Calculated properties

Compound, Symmetry, Case, Functional, Remark, Calculated energy band gap [eV], experimental value
Hf₄Ru₅Li, "P4/mmm, #123", -, DFT-LDA, -, 0.00, -
PbSnS₂, "Amm2, #38", "(001) biaxial strain, ε = -0.5%", rSCAN, -, 0.66, unstrained PbSnS2 (Pnma): optical gap = 1.05 eV
FeTa2TeS5, Cm, -, HISS, -, 0.00, -
ZrVS₂Se₂, "P-6m2, #187", constrained to the MoVS₂Se₂ lattice, r2SCAN+D3(BJ), -, 0.00, -
Ca₃ZnO, "Pm-3m, #221", "(110) biaxial strain, ε = -2%", HSE06 hybrid DFT, -, 0.00, -
LiH4PCO3, P21/c, -2.4% uniaxial strain along [010], rVV10, -, 5.47, -
SrCaSn₄, "P2/m, #10", constrained to the BaSrSn₄ lattice, WC, -, 0.00, -
yttrium monotelluride, "P6₃/mmc, #194", constrained to the ScTe lattice, mTASK, -, 0.00, "unstrained YTe (Fm-3m): band gap = 0 eV (a metal, no gap)"
Ta3Nb4Co6, R-3m, "+1.5% biaxial strain in the (0001) plane, other dimensions held", DFT (PBEsol), -, 0.00, -
Ca2CrO3Cl, P4/nmm, -, DFT-LDA, doubtful: the gap is so narrow that the bands may be crossed or inverted, 0.03, -
NaLaZr2O6, R3, -0.75% uniaxial strain along [1-100], DFT (PBEsol), -, 3.94, -
Y₆IrO₁₂, "R-3, #148", uniaxial [0001] strain of +3%, HSE06 hybrid DFT, -, 2.06, -
C₁₂H₄F₄Cl₂Se₂, "P-1, #2", uniaxial [010] strain of -1%, r2SCAN+D3(BJ), -, 1.86, -
Mg₄IrPtAl₂, "P-6m2, #187", external pressure of 4 GPa, DFT (PBEsol), -, 0.00, -
In₂TaNbO₈, "P2, #3", -, HSE06 hybrid DFT, -, 4.97, -
Ga₅Al₃Se₇S, "P3m1, #156", external pressure of 1.5 GPa, HSE06+D3, -, 1.64, -
Pb6S5Se, C2/m, +0.8% uniaxial strain along [100], M06-SX, -, 0.86, -
AlInS₂, "R3m, #160", constrained to the ScInS₂ lattice, DFT (PBEsol), -, 0.00, -
CsHgInCl₆, "P312, #149", -, r2SCAN meta-GGA, -, 3.37, -
Mn₂RhN, "P-6m2, #187", -, BLYP, -, 0.00, -
NaCaLuH₆, "P-6, #174", -, MN15, -, 6.00, -
Nb₂Mn₃Rh, "P6₃/mmc, #194", -, HSE06 hybrid DFT, -, 0.00, -
KTlZn₂As₂, "P-3m1, #164", -, DD-r2SCANH, -, 1.08, -
C12H12Te4, C2/m, at 4.5 GPa, DFT-LDA, -, 0.27, -